Within RPA@PBEsol, TiCoCuNi intermetallic (F$\bar{4}$3m) (remark: doubtful: it includes the strain energy of another functional's geometry) is found to have a ΔE$_{f}$ of -0.06 eV atom⁻¹.